Calculated properties

crystal  symmetry  functional  result
cubic zinc peroxide  -  r2SCAN  nearest neighbours (O–O) 1.48 Å; nearest neighbours (Zn–O) 2.10 Å
CaAuAl4Ge2  R-3m  r2SCAN  nearest neighbours (Al–Ge) 2.56 Å; nearest neighbours (Au–Al) 2.58 Å; nearest neighbours (Ca–Ge) 3.05 Å
Ba3Ti2S7  Cmmm  r²SCAN+rVV10  nearest neighbours (Ti–S) 2.34 Å; nearest neighbours (Ba–S) 3.18 Å
AgZnGaTe3  Cm  r²SCAN+rVV10  nearest neighbours (Ga–Te) 2.58 Å; nearest neighbours (Zn–Te) 2.60 Å; nearest neighbours (Ag–Te) 2.75 Å
wurtzite zinc oxide  -  r2SCAN  nearest neighbours (Zn–O) 1.97 Å
NaTaOCl4  C2  r²SCAN+rVV10  nearest neighbours (Ta–O) 1.86 Å; nearest neighbours (Ta–Cl) 2.38 Å; nearest neighbours (Na–Cl) 3.00 Å
Ca5Bi3O12  P-62m  r2SCAN  nearest neighbours (Bi–O) 2.10 Å; nearest neighbours (Ca–O) 2.31 Å
TlAgICl  P3m1  r²SCAN+rVV10  nearest neighbours (Ag–Cl) 2.56 Å; nearest neighbours (Ag–I) 2.83 Å; nearest neighbours (Tl–Cl) 3.02 Å
BiMn(AsO4)2  Imm2  r2SCAN  nearest neighbours (As–O) 1.68 Å; nearest neighbours (Mn–O) 2.15 Å; nearest neighbours (Bi–O) 2.24 Å
LaRu2P2  I4/mmm  r2SCAN  nearest neighbours (Ru–P) 2.32 Å; nearest neighbours (La–P) 3.26 Å
C18H20Cu2I2N2O4S2  P-1  r²SCAN+rVV10  nearest neighbours (H–C) 1.09 Å; nearest neighbours (C–O) 1.21 Å; nearest neighbours (C–C) 1.39 Å; nearest neighbours (N–C) 1.39 Å; nearest neighbours (C–S) 1.80 Å; nearest neighbours (Cu–S) 2.26 Å
Sr3CoIrO6  C2/c  r²SCAN+U  nearest neighbours (Ir–O) 2.00 Å; nearest neighbours (Co–O) 2.07 Å; nearest neighbours (Sr–O) 2.46 Å
YbAgSi  P-62m  r2SCAN  nearest neighbours (Ag–Si) 2.68 Å; nearest neighbours (Yb–Si) 2.95 Å
GaAlP2  R3m  r2SCAN  nearest neighbours (Al–P) 2.37 Å; nearest neighbours (Ga–P) 2.37 Å
AuSbS2  P-1  r²SCAN+rVV10  nearest neighbours (Au–S) 2.29 Å; nearest neighbours (Sb–S) 2.46 Å
Ta4NbC4  I4/m  r2SCAN  nearest neighbours (Ta–C) 2.13 Å; nearest neighbours (Nb–C) 2.22 Å
LaBiOS2  P4/nmm  r²SCAN+rVV10  nearest neighbours (La–O) 2.37 Å; nearest neighbours (Bi–S) 2.49 Å
CuGa3As2Se2  P-4m2  r2SCAN  nearest neighbours (Cu–Se) 2.40 Å; nearest neighbours (Ga–As) 2.44 Å
cubic SrVO3  Pm-3m  r2SCAN  nearest neighbours (V–O) 1.92 Å; nearest neighbours (Sr–O) 2.72 Å
ordered Cd0.2Zn0.8Se  I-4m2  r2SCAN  nearest neighbours (Zn–Se) 2.46 Å; nearest neighbours (Cd–Se) 2.63 Å
YPSe2S2  P-1  r²SCAN+rVV10  nearest neighbours (P–S) 2.00 Å; nearest neighbours (P–Se) 2.22 Å; nearest neighbours (Y–S) 2.72 Å
Ca2FeAlPO3  P4/nmm  r2SCAN  nearest neighbours (Al–O) 1.79 Å; nearest neighbours (Ca–O) 2.26 Å; nearest neighbours (Fe–P) 2.27 Å
Tl3SnCl7  Cm  r²SCAN+rVV10  nearest neighbours (Sn–Cl) 2.44 Å; nearest neighbours (Tl–Cl) 2.82 Å
Y3Ir2  I4/mcm  r2SCAN  nearest neighbours (Y–Ir) 2.71 Å
Gd3TaO7  P-1  r2SCAN  nearest neighbours (Ta–O) 1.97 Å; nearest neighbours (Gd–O) 2.22 Å
Y4AlN3  P6_3/mmc  r2SCAN  nearest neighbours (Y–N) 2.38 Å; nearest neighbours (Y–Al) 3.22 Å
double perovskite Ca2CoTeO6  -  r²SCAN+U  nearest neighbours (Te–O) 1.93 Å; nearest neighbours (Co–O) 2.09 Å; nearest neighbours (Ca–O) 2.33 Å
AgHg2GaS4  I-42m  r2SCAN  nearest neighbours (Ga–S) 2.29 Å; nearest neighbours (Ag–S) 2.56 Å; nearest neighbours (Hg–S) 2.56 Å
Ba3(AsO4)2 (barium arsenate)  R-3m  r2SCAN  nearest neighbours (As–O) 1.69 Å; nearest neighbours (Ba–O) 2.59 Å
Sb2S3 (antimony trisulfide)  C2/m  r²SCAN+rVV10  nearest neighbours (Sb–S) 2.45 Å
rutile palladium dioxide  -  r2SCAN  nearest neighbours (Pd–O) 1.97 Å
rock-salt ScSe  Fm-3m  r2SCAN  nearest neighbours (Sc–Se) 2.73 Å